Within r2SCAN meta-GGA, a Ga atom (with a share of the trapped electrons; neighbours O at 1.80 and 1.93 Å; nearest metal In at 2.66 Å; 1.65 Å from the defect) at an O vacancy holding one H (charge -1; as H on metal; the missing O was bonded to 1 In and 2 Ga; nearest metals Ga at 1.6 Å, Ga at 1.8 Å, In at 2.3 Å, Zn at 3.2 Å and Zn at 3.2 Å) in amorphous InGaZnO4 of low density (4.75 g/cm³) (remark: such values missed their lab check; a learned potential made the glass; metals trap two of the electrons, and in HSE06 such forms are almost never as stable as charge +1) is found to have a quadrupole coupling C_Q of ⁷¹Ga of 51.7 MHz and a field-gradient asymmetry η of 0.70.

Within PBEsol ΔSCF on r²SCAN+rVV10 geometries, an I atom (bonded to Ge; one of 4 alike) of gaseous germanium tetraiodide (GeI4) (isolated-molecule calculation) is found to have a core-level I 3d5/2 binding energy (from the vacuum level, calibrated to one measured line) of 626.42 eV and a core-level I 3d5/2 binding-energy shift (relative to I bonded to H in gaseous HI) of -1.14 eV.

[Ni(C5HF6O2)(H2O)4]+ in aqueous media (octahedral, triplet, ligand bound by 2 carbonyl O; ligand, in any protonation state: hexafluoroacetylacetonate) was studied in ωB97M-V/SMD//B3LYP-D4 with no outer waters, where its HOMO energy equals -9.504 eV, its LUMO energy (may be a diffuse state) equals -0.324 eV, its continuum solvation energy equals -314.1 kJ/mol and its dipole moment (about the center of mass) equals 15.03 D.

An ordered monolayer of the phosphonic acid C11H25O3P (R-PO(OH)2 → RPO3H* + ½ H2, R = undecyl) on clean molybdenum (110) surface (3.58 molecules/nm², 1 per cell) was studied in rev-vdW-DF2 (remark: this kind of calculation missed its lab check), where its monolayer thickness (from the uncoated surface's top atom to the molecules', not counting H) equals 11.8 Å.

a single Cu adatom on bare wurtzite ZnO(10-10) was studied in r²SCAN+rVV10, where its distance to the nearest O atom (at its lowest site) equals 1.87 Å, its height above the clean surface's outermost atom (at its lowest site) equals 1.38 Å, its Bader charge (at its lowest site) equals 0.24 e and its magnitude of its Hirshfeld spin moment (at its lowest site) equals 0.56 μB.

the addition reaction MoO2F2 + SiH4 → Mo(SiH3O)(OH)F2 in the gas phase was studied in PBE0-D3(BJ)//ωB97X-D3(BJ) (remark: not checked against measurements), where its reaction enthalpy at 298 K equals -34.5 kJ/mol.

Within scalar-relativistic ωB97M-V, an isolated pair of neutral Ne and V atoms (lowest electronic state found, head-on collision, by centre-of-mass energy) (remark: not checked against measurements) is found to have a distance of closest approach (at 1000 eV) of 0.4003 Å and a distance of closest approach (at 3000 eV) of 0.2474 Å.

A C atom (in C9H23Al2O2; bonded to H, O and 2 C; one of 2 alike) of the adsorbed product of the step O-SiMe3* + [AlMe2(OiPr)]2 → O-Al2Me3(OiPr)2* + SiMe4 (earlier: SiMe3(NMe2) binds at O-H and loses NMe2 as HNMe2) on hydroxylated α-cristobalite SiO2(101) (single silanols, 4.9 OH/nm²) (areal coverage of 0.61 per square nanometer) was studied in r²SCAN ΔSCF on r²SCAN+rVV10 geometries (remark: its lab check passed, but had no case like this; the product may have lower forms), where its core-level C 1s binding energy (from the vacuum level of the adsorbate-free surface, calibrated to one measured line) equals 292.20 eV.

Within r²SCAN+rVV10, the band of the rock of BH2 bonded to two Ge (one mode per cell) at the reacting site after the step BH3(g) → BH2* + H* (at the two atoms of one dimer (bare Ge and bare Ge)) on clean, 2×1-reconstructed (001) face of silicon (in-plane cell area of 2.4 nm²) (remark: not checked against measurements; this method's intensities are noisy on Si and Ge, and weak ones by twofold or more; the product may have lower forms) is found to have an infrared intensity (per cell, field normal to the surface) of 0.1 km/mol.

tetragonal (P42/nmc) ZrO2 co-doped with 3.12 at.% Y and 3.12 at.% Ta (cation basis) (unstressed, disorder represented by a single Zr30YTaO64 quasirandom cell) was studied in HSE06 hybrid DFT (remark: not checked against measurements), where its shortest edge of the pseudocubic cell equals 5.078 Å, its middle edge of the pseudocubic cell equals 5.082 Å and its longest edge of the pseudocubic cell equals 5.210 Å.

the NO adsorbate on an ε-TaN(10-11) slab with N termination was studied in detailed balance with unit sticking on r²SCAN+rVV10//rev-vdW-DF2 (remark: the same calculation in rev-vdW-DF2 missed its lab check on binding energies), where its log10 of the desorption rate constant in s⁻¹ (200 °C) equals -31.8, its log10 of the desorption rate constant in s⁻¹ (300 °C) equals -23.3 and its log10 of the desorption rate constant in s⁻¹ (400 °C) equals -17.3.

Within DFT (PBEsol), N occupying an interstitial site at the coincidence-site-lattice (CSL) interface of tetragonal WSi2(110) and WC-structured TaN(0001) with Ta termination (1 solute per 0.71 nm², 4:9 surface unit cell match, twist angle 0.2°, TaN strain 3.1% and 2.3%) (remark: not checked against measurements; an idealized interface, with no sites tried inside the TaN) is found to have a segregation energy from an interstitial site in bulk WSi2 (negative if bound) (most stable site) of -4.20 eV.

wurtzite GaN with Zn on 4.17% of the cation sites and O on 4.17% of the anion sites (stress-free, one quasi-random Ga46Zn2N46O2 cell, lowest unconstrained path found for polarization reversal in 48 formula units) was studied in HSE06 on r²SCAN+rVV10 geometries (remark: not checked against measurements), where its switching barrier equals 107.5 meV per formula unit.

An O atom (bonded to 3 Ga; 3.00 Å from the defect) at an O vacancy holding one H (charge +1; as H on metal; the missing O was bonded to 3 Ga; nearest metals Ga at 1.8 Å, Ga at 2.0 Å, Ga at 2.9 Å, Ga at 3.0 Å and Ga at 3.4 Å) in amorphous Ga2O3 was studied in r2SCAN meta-GGA (remark: not checked against measurements; a learned potential made the glass; without the cell's charged background, about 0.2 eV higher per unit of positive charge; with the core hole its sign may differ), where its initial-state O 1s binding-energy shift (relative to its element's mean in the defect-free film) equals 0.02 eV and its initial-state O 1s binding-energy shift (relative to the same atom without the defect) equals 0.12 eV.

Co_3 on clean Ge(100)-p(2×2) with buckled dimers (lowest energy found, reactions with the surface allowed) was studied in rev-vdW-DF2 (remark: the same calculation in r2SCAN+rVV10 missed its lab check; an atom lies within the surface; may include a change of the surface itself; it reacts with the surface, and a lower structure may well be missing), where its binding energy per atom against isolated adatoms (positive if bound) equals 0.45 eV.

Within r2SCAN meta-GGA, a Zn atom (bonded to 4 O; to 3 O without the defect; 2.42 Å from the defect) at interstitial H (charge -1; as a hydroxyl; nearest metals Zn at 2.4 Å, Ga at 2.9 Å, In at 2.9 Å, In at 2.9 Å and In at 3.0 Å) in non-crystalline In–Ga–Zn oxide with [In]:[Ga]:[Zn] = 2:1:1 (remark: not checked against measurements; a learned potential made the glass; it may ionize in a larger cell; metals trap two of the electrons, and in HSE06 such forms are almost never as stable as charge +1; without the cell's charged background, about 0.2 eV higher per unit of positive charge; with the core hole its sign may differ) is found to have an initial-state Zn 1s binding-energy shift (relative to its element's mean in the defect-free film) of -0.33 eV and an initial-state Zn 1s binding-energy shift (relative to the same atom without the defect) of -0.76 eV.